Relaxed structures from a DFT study of Br on O's site in Ga2O3 (C2/m)

They can include metastable forms and reference structures, such as a clean host or a free molecule. Learned potentials proposed many of the starting structures, and made any amorphous part.

A periodic cell (BrGa68O101, charge +2, net moment 1 μB), relaxed in HSE06:
170
Lattice="-3.3507 -4.5598 -11.2842 -1.3888 -12.1593 5.641 -10.8679 6.0797 -5.6454" pbc="T T T"
Ga -13.508 -1.513 -15.261
Ga -13.511 1.535 -15.266
O -13.061 -4.557 -13.496
O -13.08 -1.512 -13.486
O -13.071 1.523 -13.491
Ga -10.17 -3.062 -12.931
Ga -10.176 -0.021 -12.942
O -9.193 -4.611 -12.629
O -9.187 -1.541 -12.648
Ga -13.428 -6.069 -12.328
Ga -13.393 -3.035 -12.341
Ga -13.389 0.01 -12.326
O -5.361 -4.552 -11.706
O -11.528 -3.038 -11.65
O -11.491 -6.072 -11.647
O -11.514 -0.01 -11.644
O -7.399 -6.075 -11.098
O -13.583 -7.587 -10.933
O -13.585 -4.568 -10.933
O -7.435 -3.072 -10.931
O -13.575 -1.523 -10.929
Ga -9.063 -6.099 -10.371
Ga -5.473 -5.994 -10.356
Ga -5.539 -3.004 -10.262
Ga -11.681 -10.656 -10.236
Ga -11.758 -7.636 -10.231
Ga -11.745 -4.541 -10.232
Ga -11.674 -1.523 -10.244
Ga -11.685 1.514 -10.239
O -9.847 -7.663 -9.972
O -3.627 -6.078 -9.911
O -9.826 -4.537 -9.941
O -9.762 -1.545 -9.896
O -9.784 1.499 -9.9
Ga -8.784 -9.129 -9.589
Ga -8.759 -3.06 -9.612
Ga -8.787 -0.016 -9.627
O -12.028 -12.168 -9.072
O -12.047 -9.146 -9.073
O -12.027 -6.088 -9.092
O -5.803 -4.534 -9.127
O -12.043 -3.035 -9.075
O -5.905 -1.514 -9.084
O -12.033 -0.009 -9.086
O -12.004 3.04 -9.082
O -5.873 -7.515 -8.999
Br -7.86 -6.215 -8.208
O -8.312 -12.2 -7.855
O -8.325 0.02 -7.853
O -8.348 -9.171 -7.801
O -8.338 -3.043 -7.82
Ga -5.465 -10.643 -7.31
Ga -11.569 -9.149 -7.308
Ga -11.558 -6.095 -7.325
Ga -5.423 -4.528 -7.32
Ga -11.56 -3.047 -7.311
Ga -5.438 -1.503 -7.315
Ga -11.562 -0.01 -7.322
Ga -11.543 3.039 -7.313
Ga -5.381 -7.597 -7.137
O -10.536 -4.58 -7.059
O -4.464 -12.154 -7.03
O -10.576 -10.662 -7.003
O -4.447 -9.136 -7.018
O -10.557 -7.618 -7.044
O -4.449 -6.051 -6.982
O -4.446 -3.019 -7.01
O -10.576 -1.527 -7.011
O -10.589 1.511 -6.994
O -10.566 4.558 -7.016
Ga -8.672 -13.707 -6.69
Ga -8.666 -10.72 -6.687
Ga -2.526 -3.031 -6.703
Ga -8.666 -1.47 -6.702
Ga -8.673 1.527 -6.675
Ga -8.746 -7.789 -6.488
Ga -8.725 -4.402 -6.497
O -6.782 -13.692 -6.012
O -6.787 -10.647 -5.993
O -12.898 -9.124 -6.009
O -12.884 -6.078 -6.027
O -6.787 -4.536 -5.999
O -6.786 -1.512 -6.021
O -6.778 1.52 -5.996
O -6.789 -7.638 -5.931
O -8.832 -12.178 -5.282
O -8.837 -6.079 -5.326
O -2.694 -4.555 -5.28
O -2.679 -1.518 -5.314
O -8.852 0.024 -5.283
O -8.827 3.032 -5.266
O -8.845 -9.176 -5.196
O -8.847 -2.991 -5.228
Ga -6.946 -12.157 -4.591
Ga -13.061 -7.605 -4.617
Ga -6.91 -3.027 -4.604
Ga -6.942 0.025 -4.625
Ga -6.944 3.035 -4.577
Ga -6.928 -9.14 -4.527
Ga -6.932 -6.08 -4.549
O -5.019 -15.191 -4.296
O -5.04 -12.157 -4.278
O -5.023 -9.113 -4.266
O -11.141 -7.605 -4.299
O -5.027 -6.089 -4.264
O -11.136 -4.547 -4.305
O -5.023 -3.042 -4.267
O -11.181 -1.493 -4.27
O -5.035 -0.002 -4.275
O -11.211 1.554 -4.234
Ga -4.054 -13.671 -3.984
Ga -4.055 -10.643 -3.981
Ga -4.02 -7.603 -3.965
Ga -10.181 -6.077 -3.979
Ga -4.036 -4.567 -3.996
Ga -4.029 -1.516 -4.046
Ga -10.191 0.024 -3.98
Ga -10.216 -9.142 -3.925
Ga -10.208 -3.007 -3.94
O -7.315 -1.507 -3.5
O -7.279 -10.651 -3.414
O -7.302 -7.591 -3.409
O -7.274 -4.543 -3.431
O -7.275 1.507 -3.422
O -3.524 -1.528 -2.293
O -3.57 -13.677 -2.222
O -3.575 -10.639 -2.217
O -9.721 -9.118 -2.177
O -3.581 -7.599 -2.195
O -9.715 -6.081 -2.216
O -3.589 -4.569 -2.211
O -9.698 -3.02 -2.193
O -3.585 1.52 -2.239
Ga -6.903 -1.512 -1.76
Ga -6.817 -10.637 -1.642
Ga -6.826 -7.59 -1.637
Ga -6.829 -4.537 -1.643
O -5.828 -12.156 -1.369
O -5.833 -9.111 -1.376
O -5.842 -6.059 -1.363
O -11.948 -4.547 -1.401
O -5.849 -2.986 -1.352
Ga -3.878 -0.003 -1.157
Ga -3.91 -12.159 -1.069
Ga -3.922 -9.128 -1.054
Ga -3.944 -6.093 -1.05
Ga -10.051 -4.562 -1.058
Ga -3.886 -3.032 -1.139
Ga -10.046 -7.592 -1.033
O -2.027 -9.126 -0.368
O -2.048 -6.079 -0.381
O -8.187 -4.57 -0.371
O -8.168 -7.598 -0.349
O -2.017 -3.035 -0.337
O -4.081 -10.642 0.344
O -4.089 -7.596 0.36
O -10.22 -6.083 0.355
O -4.088 -4.516 0.387
Ga -2.193 -10.64 1.024
Ga -2.21 -4.625 0.958
Ga -2.219 -7.613 1.052
O -6.422 -9.121 1.359
O -6.417 -6.084 1.383
Ga -5.432 -10.638 1.624
Ga -5.433 -7.608 1.659
O -2.513 -12.159 2.174
O -2.537 -9.13 2.196
O -2.567 -6.065 2.195
Ga -2.04 -12.153 3.936
Ga -2.093 -9.12 3.974

A periodic cell (BrGa68O101, charge +3), relaxed in HSE06:
170
Lattice="-3.3507 -4.5598 -11.2842 -1.3888 -12.1593 5.641 -10.8679 6.0797 -5.6454" pbc="T T T"
Ga -13.512 1.513 -15.263
O -13.018 -4.591 -13.48
O -13.057 -1.532 -13.5
O -13.068 1.506 -13.494
Ga -10.186 -3.076 -12.913
Ga -10.16 -0.007 -12.934
O -9.235 -4.679 -12.575
O -9.196 -1.553 -12.634
Ga -13.449 -6.075 -12.294
Ga -13.394 -3.043 -12.348
Ga -13.367 -0.022 -12.335
O -11.441 -6.091 -11.608
O -5.355 -4.574 -11.572
O -11.54 -3.039 -11.64
O -11.504 0.001 -11.644
O -7.418 -6.096 -11.111
O -13.595 -7.598 -10.905
O -13.585 -4.587 -10.923
O -7.421 -3.122 -10.887
O -13.561 -1.523 -10.931
Ga -9.238 -6.049 -10.757
Ga -5.486 -6.223 -10.373
Ga -5.528 -2.908 -10.438
Ga -11.674 1.516 -10.25
Ga -11.657 -10.635 -10.217
Ga -11.746 -7.624 -10.177
Ga -11.768 -4.513 -10.184
Ga -11.681 -1.509 -10.233
O -9.862 -4.532 -9.951
O -9.804 -7.543 -9.877
O -3.668 -6.073 -9.872
O -9.767 -1.537 -9.898
O -9.773 1.505 -9.909
Ga -8.757 -9.046 -9.603
Ga -8.796 -3.065 -9.598
Ga -8.782 -0.013 -9.631
O -12.001 -12.149 -9.062
O -5.822 -7.658 -9.119
O -12.072 -6.073 -9.068
O -12.067 -3.007 -9.056
O -5.904 -1.55 -9.133
O -12.037 0.01 -9.085
O -12.003 3.044 -9.107
O -12.028 -9.128 -9.043
O -6.274 -4.996 -8.753
Br -7.82 -5.852 -8.383
O -8.326 -12.17 -7.873
O -8.293 0.035 -7.866
O -8.332 -9.089 -7.805
O -8.357 -3.009 -7.806
Ga -5.458 -1.536 -7.353
Ga -11.512 3.036 -7.352
Ga -5.456 -10.656 -7.312
Ga -11.522 -9.119 -7.289
Ga -5.418 -7.652 -7.313
Ga -11.568 -6.077 -7.314
Ga -11.573 -3.015 -7.298
Ga -11.572 0.009 -7.313
O -10.502 -7.567 -7.052
O -10.561 -4.557 -7.054
Ga -5.363 -4.606 -7.057
O -4.457 -3.064 -7.077
O -4.46 -12.165 -7.023
O -10.552 -10.646 -6.995
O -4.439 -9.158 -7.017
O -4.423 -6.136 -6.986
O -10.579 -1.504 -7.004
O -10.563 1.515 -7.027
O -10.561 4.561 -6.992
Ga -8.696 -13.67 -6.733
Ga -8.65 -10.685 -6.71
Ga -2.501 -3.045 -6.71
Ga -8.667 -1.442 -6.71
Ga -8.665 1.539 -6.679
Ga -8.771 -4.373 -6.482
Ga -8.71 -7.776 -6.441
O -6.792 -13.666 -6.086
O -6.791 -10.636 -6.002
O -12.877 -9.11 -6.02
O -6.794 -7.594 -6.011
O -12.893 -6.086 -6.013
O -6.777 -1.529 -6.04
O -6.77 1.535 -5.994
O -6.811 -4.549 -5.927
O -8.828 -12.186 -5.296
O -8.843 -6.07 -5.341
O -2.699 -4.547 -5.3
O -2.686 -1.527 -5.324
O -8.827 0.024 -5.302
O -8.822 3.052 -5.254
O -8.83 -9.175 -5.188
O -8.855 -2.992 -5.208
Ga -6.923 0.045 -4.664
Ga -6.966 -12.126 -4.593
Ga -13.061 -7.598 -4.616
Ga -6.923 -3.027 -4.603
Ga -6.939 3.048 -4.56
Ga -6.91 -9.132 -4.544
Ga -6.93 -6.067 -4.531
O -5.061 -12.172 -4.293
O -5.021 -9.115 -4.278
O -11.134 -7.605 -4.298
O -5.024 -6.071 -4.289
O -11.144 -4.551 -4.283
O -5.025 -3.039 -4.283
O -11.174 -1.506 -4.252
O -5.035 0.003 -4.264
O -11.149 1.499 -4.277
O -5.104 -15.239 -4.238
Ga -4.028 -1.511 -4.052
Ga -4.092 -13.696 -3.982
Ga -4.07 -10.655 -3.979
Ga -4.025 -7.595 -3.985
Ga -10.184 -6.078 -3.966
Ga -4.022 -4.561 -3.993
Ga -10.149 -0.007 -3.976
Ga -10.179 3.027 -3.98
Ga -10.206 -9.142 -3.917
Ga -10.21 -3.017 -3.916
O -7.353 -1.491 -3.562
O -7.277 -10.641 -3.419
O -7.291 -7.587 -3.43
O -7.274 -4.525 -3.396
O -7.249 1.498 -3.413
O -3.522 -1.522 -2.296
O -3.6 -13.693 -2.227
O -3.601 -10.65 -2.213
O -9.708 -9.102 -2.171
O -3.598 -7.592 -2.208
O -9.71 -6.069 -2.202
O -3.607 -4.569 -2.22
O -9.686 -3.018 -2.164
O -3.61 1.503 -2.209
Ga -7.014 -1.52 -1.843
Ga -6.815 -10.644 -1.646
Ga -6.828 -7.588 -1.644
Ga -6.829 -4.531 -1.611
O -5.852 -12.186 -1.388
O -5.843 -9.113 -1.379
O -5.848 -6.057 -1.368
O -11.966 -4.55 -1.352
O -5.889 -2.929 -1.305
Ga -3.933 -12.169 -1.066
Ga -3.931 -9.121 -1.064
Ga -3.87 -3.047 -1.147
Ga -3.87 -0.029 -1.134
Ga -10.033 -7.586 -1.016
Ga -3.944 -6.088 -1.039
Ga -10.045 -4.561 -1.029
O -2.042 -9.128 -0.368
O -2.048 -6.077 -0.368
O -2.005 -3.062 -0.425
O -8.158 -7.578 -0.34
O -8.176 -4.547 -0.329
O -4.092 -10.656 0.348
O -4.095 -7.598 0.345
O -4.094 -4.521 0.349
O -10.219 -6.067 0.373
Ga -2.206 -10.651 1.025
Ga -2.214 -7.612 1.033
Ga -2.195 -4.629 1.032
O -6.415 -9.103 1.377
O -6.395 -6.022 1.394
Ga -5.434 -10.627 1.635
Ga -5.436 -7.568 1.635
O -2.521 -12.163 2.21
O -2.55 -9.138 2.177
O -2.582 -6.106 2.205
Ga -2.071 -9.119 3.927
Ga -2.048 -12.163 3.978

A periodic cell (BrGa68O101, charge +2, net moment 1 μB), relaxed in HSE06:
170
Lattice="-3.3507 -4.5598 -11.2842 -1.3888 -12.1593 5.641 -10.8679 6.0797 -5.6454" pbc="T T T"
Ga -13.506 1.512 -15.268
O -13.057 -4.575 -13.489
O -13.077 -1.524 -13.499
O -13.078 1.511 -13.494
Ga -10.186 -3.064 -12.929
Ga -10.171 -0.009 -12.943
O -9.204 -4.614 -12.621
O -9.197 -1.542 -12.645
Ga -13.412 -3.039 -12.351
Ga -13.435 -6.077 -12.319
Ga -13.392 -0.013 -12.335
O -11.546 -3.037 -11.654
O -11.515 -0.002 -11.651
O -11.505 -6.088 -11.637
O -5.371 -4.573 -11.632
O -7.405 -6.093 -11.097
O -13.606 -7.609 -10.914
O -13.598 -4.578 -10.928
O -7.446 -3.093 -10.902
O -13.574 -1.52 -10.933
Ga -5.478 -6.172 -10.357
Ga -9.069 -6.067 -10.367
Ga -5.569 -2.986 -10.336
Ga -11.683 1.514 -10.253
Ga -11.667 -10.643 -10.233
Ga -11.759 -7.626 -10.221
Ga -11.767 -4.53 -10.227
Ga -11.69 -1.513 -10.243
O -9.856 -4.506 -9.964
O -9.833 -7.629 -9.939
O -3.631 -6.081 -9.919
O -9.777 -1.525 -9.904
O -9.78 1.51 -9.915
Ga -8.759 -9.102 -9.606
Ga -8.792 -3.039 -9.596
Ga -8.79 -0.005 -9.628
O -12.016 -12.157 -9.073
O -12.037 -9.134 -9.065
O -5.804 -7.63 -9.125
O -12.035 -6.079 -9.084
O -12.059 -3.021 -9.074
O -5.912 -1.542 -9.1
O -12.038 0.005 -9.088
O -12.008 3.042 -9.11
O -5.88 -4.648 -9.009
Br -7.861 -5.949 -8.21
O -8.322 -12.185 -7.861
O -8.306 0.033 -7.862
O -8.337 -9.121 -7.813
O -8.356 -2.996 -7.809
Ga -5.455 -10.654 -7.308
Ga -11.54 -9.125 -7.307
Ga -5.432 -7.63 -7.314
Ga -11.562 -6.076 -7.319
Ga -11.582 -3.017 -7.309
Ga -5.455 -1.517 -7.324
Ga -11.577 0.009 -7.316
Ga -11.529 3.037 -7.349
Ga -5.378 -4.561 -7.152
O -10.527 -7.584 -7.05
O -4.466 -12.169 -7.017
O -10.564 -10.649 -7.007
O -4.456 -9.143 -7.014
O -4.451 -6.107 -6.993
O -10.57 -4.548 -7.043
O -4.44 -3.026 -7.023
O -10.585 -1.506 -7.01
O -10.568 1.516 -7.033
O -10.565 4.56 -7.021
Ga -8.689 -13.69 -6.707
Ga -8.658 -10.694 -6.701
Ga -2.508 -3.037 -6.707
Ga -8.671 -1.445 -6.698
Ga -8.666 1.537 -6.68
Ga -8.715 -7.762 -6.485
Ga -8.759 -4.378 -6.499
O -6.796 -13.694 -6.033
O -6.792 -10.648 -6
O -12.887 -9.115 -6.025
O -6.79 -7.62 -5.994
O -12.892 -6.083 -6.022
O -6.782 -1.517 -6.016
O -6.775 1.526 -5.996
O -6.787 -4.521 -5.944
O -8.835 -12.182 -5.288
O -8.839 -6.071 -5.323
O -2.702 -4.554 -5.297
O -2.683 -1.519 -5.319
O -8.83 0.014 -5.293
O -8.823 3.043 -5.271
O -8.839 -9.169 -5.211
O -8.853 -2.99 -5.212
Ga -6.964 -12.152 -4.59
Ga -6.918 -9.136 -4.556
Ga -13.062 -7.598 -4.62
Ga -6.932 -6.072 -4.551
Ga -6.923 -3.022 -4.577
Ga -6.932 0.027 -4.628
Ga -6.942 3.041 -4.577
O -5.06 -12.173 -4.281
O -5.026 -9.121 -4.268
O -11.14 -7.604 -4.303
O -5.029 -6.08 -4.279
O -11.149 -4.558 -4.29
O -5.022 -3.042 -4.271
O -11.178 -1.51 -4.262
O -5.032 0.002 -4.274
O -11.149 1.502 -4.29
O -5.09 -15.24 -4.245
Ga -4.094 -13.699 -3.984
Ga -4.07 -10.657 -3.979
Ga -4.033 -7.601 -3.981
Ga -10.181 -6.08 -3.972
Ga -4.03 -4.567 -3.994
Ga -4.029 -1.515 -4.047
Ga -10.163 -0.007 -3.982
Ga -10.171 3.023 -3.987
Ga -10.206 -9.138 -3.932
Ga -10.216 -3.023 -3.929
O -7.318 -1.5 -3.49
O -7.283 -10.646 -3.425
O -7.293 -7.593 -3.432
O -7.286 -4.544 -3.413
O -7.272 1.509 -3.425
O -3.532 -1.525 -2.291
O -3.588 -13.686 -2.23
O -3.59 -10.647 -2.215
O -9.709 -9.108 -2.185
O -3.592 -7.598 -2.205
O -9.714 -6.078 -2.209
O -3.588 -4.579 -2.222
O -9.712 -3.033 -2.179
O -3.593 1.512 -2.219
Ga -6.823 -10.641 -1.65
Ga -6.828 -7.593 -1.652
Ga -6.912 -1.52 -1.748
Ga -6.831 -4.544 -1.632
O -5.843 -12.169 -1.383
O -5.842 -9.116 -1.379
O -5.845 -6.067 -1.368
O -11.971 -4.557 -1.365
O -5.854 -2.991 -1.351
Ga -3.925 -12.165 -1.068
Ga -3.931 -9.123 -1.059
Ga -3.888 -3.051 -1.146
Ga -3.891 -0.021 -1.143
Ga -10.043 -7.592 -1.03
Ga -3.939 -6.089 -1.041
Ga -10.058 -4.567 -1.044
O -2.043 -9.124 -0.366
O -8.163 -7.589 -0.351
O -2.048 -6.078 -0.367
O -8.186 -4.562 -0.354
O -2.016 -3.053 -0.419
O -4.089 -10.649 0.347
O -4.095 -7.601 0.354
O -10.219 -6.075 0.361
O -4.09 -4.534 0.357
Ga -2.205 -10.645 1.028
Ga -2.218 -7.608 1.044
Ga -2.193 -4.606 1.027
O -6.42 -9.116 1.37
O -6.406 -6.059 1.388
Ga -5.432 -10.634 1.635
Ga -5.434 -7.594 1.648
O -2.525 -12.162 2.194
O -2.546 -9.134 2.191
O -2.573 -6.092 2.205
Ga -2.063 -12.163 3.964
Ga -2.093 -9.125 3.959

A periodic cell (BrGa68O101, charge +1), relaxed in HSE06:
170
Lattice="-3.3507 -4.5598 -11.2842 -1.3888 -12.1593 5.641 -10.8679 6.0797 -5.6454" pbc="T T T"
Ga -13.512 1.525 -15.272
O -13.056 -4.567 -13.492
O -13.083 -1.516 -13.497
O -13.077 1.516 -13.494
Ga -10.177 -3.063 -12.937
Ga -10.181 -0.021 -12.944
O -9.192 -1.542 -12.651
O -9.188 -4.6 -12.649
Ga -13.41 -3.034 -12.35
Ga -13.419 -6.076 -12.329
Ga -13.416 -0.001 -12.336
O -11.496 -6.078 -11.651
O -5.369 -4.567 -11.679
O -11.54 -3.033 -11.66
O -11.524 -0.007 -11.651
O -7.413 -6.083 -11.08
O -13.578 -7.591 -10.927
O -13.585 -4.572 -10.929
O -7.44 -3.067 -10.922
O -13.577 -1.518 -10.93
Ga -9.033 -6.082 -10.268
Ga -5.496 -6.083 -10.274
Ga -5.537 -3.038 -10.262
Ga -11.672 -10.651 -10.239
Ga -11.744 -7.631 -10.236
Ga -11.747 -4.533 -10.24
Ga -11.687 -1.513 -10.248
Ga -11.691 1.515 -10.248
O -9.834 -7.66 -9.974
O -9.838 -4.505 -9.976
O -3.607 -6.08 -9.945
O -9.773 -1.528 -9.906
O -9.785 1.508 -9.913
Ga -8.764 -9.126 -9.603
Ga -8.77 -3.039 -9.611
Ga -8.791 -0.005 -9.631
O -12.021 -12.166 -9.077
O -12.041 -9.14 -9.075
O -5.799 -7.612 -9.106
O -12.01 -6.082 -9.09
O -5.802 -4.552 -9.111
O -12.05 -3.025 -9.079
O -5.896 -1.528 -9.088
O -12.035 0.001 -9.086
O -12.011 3.043 -9.098
Br -7.972 -6.084 -8.113
O -8.32 -12.201 -7.854
O -8.315 0.03 -7.862
O -8.353 -9.163 -7.811
O -8.356 -3.005 -7.82
Ga -5.449 -10.65 -7.304
Ga -11.567 -9.145 -7.309
Ga -5.43 -7.617 -7.297
Ga -11.557 -6.084 -7.317
Ga -5.425 -4.544 -7.306
Ga -11.578 -3.022 -7.312
Ga -5.437 -1.512 -7.317
Ga -11.575 0.01 -7.313
Ga -11.547 3.045 -7.326
O -4.456 -12.166 -7.019
O -10.578 -10.662 -7.006
O -4.453 -9.137 -7.006
O -10.566 -7.613 -7.029
O -4.471 -6.08 -6.998
O -10.574 -4.551 -7.033
O -4.445 -3.027 -7.011
O -10.584 -1.507 -7.013
O -10.573 1.522 -7.03
O -10.556 4.559 -7.04
Ga -8.674 -13.71 -6.685
Ga -8.665 -10.713 -6.694
Ga -2.528 -3.037 -6.706
Ga -8.668 -1.456 -6.704
Ga -8.667 1.534 -6.682
Ga -8.735 -7.775 -6.5
Ga -8.744 -4.394 -6.511
O -6.782 -13.696 -6.012
O -6.786 -10.656 -5.999
O -12.903 -9.125 -6.017
O -6.783 -7.645 -5.972
O -12.89 -6.079 -6.021
O -6.781 -4.519 -5.981
O -6.78 -1.512 -6.021
O -6.771 1.521 -6.003
O -8.834 -12.179 -5.283
O -8.839 -6.079 -5.293
O -2.703 -4.558 -5.289
O -2.684 -1.516 -5.313
O -8.83 0.011 -5.295
O -8.819 3.035 -5.276
O -8.844 -9.176 -5.211
O -8.849 -2.992 -5.226
Ga -6.946 -12.167 -4.594
Ga -6.916 -9.138 -4.559
Ga -13.064 -7.601 -4.616
Ga -6.932 -6.08 -4.571
Ga -6.912 -3.031 -4.599
Ga -6.932 0.018 -4.627
Ga -6.941 3.035 -4.584
O -5.015 -15.195 -4.295
O -5.037 -12.16 -4.276
O -5.019 -9.12 -4.258
O -11.146 -7.605 -4.294
O -5.032 -6.084 -4.268
O -11.145 -4.557 -4.289
O -5.02 -3.038 -4.269
O -11.171 -1.509 -4.265
O -5.029 0 -4.282
O -11.143 1.508 -4.289
Ga -4.053 -13.676 -3.984
Ga -4.052 -10.646 -3.976
Ga -4.031 -7.599 -3.974
Ga -10.179 -6.082 -3.966
Ga -4.041 -4.566 -3.997
Ga -4.028 -1.515 -4.037
Ga -10.161 -0.003 -3.985
Ga -10.169 3.032 -3.989
Ga -10.209 -9.138 -3.933
Ga -10.207 -3.024 -3.938
O -7.306 -1.509 -3.489
O -7.273 -10.65 -3.428
O -7.288 -7.598 -3.427
O -7.275 -4.548 -3.43
O -7.276 1.507 -3.431
O -3.533 -1.525 -2.285
O -3.571 -13.678 -2.221
O -3.573 -10.639 -2.21
O -9.704 -9.114 -2.188
O -3.585 -7.594 -2.199
O -9.704 -6.082 -2.208
O -3.585 -4.572 -2.221
O -9.7 -3.033 -2.19
O -3.583 1.516 -2.229
Ga -6.817 -10.639 -1.655
Ga -6.822 -7.593 -1.653
Ga -6.879 -1.519 -1.743
Ga -6.823 -4.545 -1.648
O -5.829 -12.16 -1.378
O -5.834 -9.115 -1.376
O -5.839 -6.067 -1.366
O -11.953 -4.557 -1.396
O -5.839 -3.002 -1.37
Ga -3.914 -12.16 -1.063
Ga -3.924 -9.118 -1.052
Ga -10.051 -4.569 -1.051
Ga -3.878 -3.04 -1.128
Ga -3.876 -0.013 -1.132
Ga -10.044 -7.595 -1.032
Ga -3.933 -6.079 -1.037
O -2.037 -9.117 -0.363
O -8.159 -7.598 -0.355
O -2.044 -6.072 -0.363
O -8.179 -4.569 -0.369
O -2.021 -3.036 -0.39
O -4.083 -10.642 0.35
O -4.091 -7.599 0.362
O -10.211 -6.08 0.356
O -4.089 -4.538 0.366
Ga -2.199 -10.638 1.033
Ga -2.188 -4.571 1.031
Ga -2.213 -7.597 1.051
O -6.42 -9.123 1.363
O -6.412 -6.079 1.385
Ga -5.429 -10.638 1.636
Ga -5.433 -7.606 1.658
O -2.522 -12.159 2.185
O -2.536 -9.126 2.198
O -2.558 -6.078 2.206
Ga -2.06 -12.162 3.957
Ga -2.092 -9.126 3.975
